| compound | system | method | remark | longitudinal surface stress along the 5.04 Å edge of the surface cell (negative if compressive) [N/m] | in-plane surface stress normal to the 5.04 Å lattice vector (positive = tensile) [N/m] | surface shear stress magnitude along the 5.04 Å cell vector [N/m] |
|---|---|---|---|---|---|---|
| antipolar Pbca HfO2 (100) slab in vacuum (3 cation layers) | indexed with a = 10.0 Å, b = 5.2 Å, c = 5.0 Å, no adsorbates | r2SCAN+rVV10 | not checked against measurements; it may have no barrier to the lower form; only metastable | -0.76 | -1.06 | 0.43 |